First-principles data

crystal; space group; method; result
Hf2ZrN (hafnium zirconium nitride); Pnna, No. 52; r²SCAN; "shear modulus 94.8 GPa; Young's modulus 234 GPa; Poisson ratio 0.23; density 10.8 g/cm³; hydrostatic bulk modulus 147 GPa; universal anisotropy index 0.04"
Tl2SiS3; P-1, No. 2; r2SCAN+rVV10; bulk modulus 22 GPa
Ti-Rh-Cu compound Ti4Rh5Cu; P4/mmm, No. 123; r²SCAN; "permittivity at 633 nm (ε1) 10; permittivity at 633 nm (ε2) 22"
Mg4AuIn2; I4/mmm; r²SCAN; "mean Bader basin volume (Mg) 7.9 Å³; mean Bader basin volume (Au) 49.8 Å³; mean Bader basin volume (In) 36.9 Å³"
MgIn3; Pm-3m; r²SCAN; "interband ε2 (3 eV) 4.1; interband ε2 (5 eV) 0.95"
Li2BeCl4 (lithium beryllium chloride); Pnma, No. 62; r2SCAN shifted to the HSE06 gap; "refractive index at 589 nm (along a) 1.71; refractive index at 589 nm (along b) 1.71; refractive index at 589 nm (along c) 1.72"
MnInSn2S5; P21; r2SCAN+rVV10; "electron density of states mass 3.2 m_e; effective density of conduction states at 300 K 1.4e+20 per cm³; distance to the next conduction band of its spin 0.00 eV; hole mass 0.71 m_e; hole density of states mass 1.3 m_e; effective density of valence states at 300 K 3.6e+19 per cm³"
CuInHfS3; P21/m; r2SCAN + spin-orbit coupling; r2SCAN gap with the coupling 0.80 eV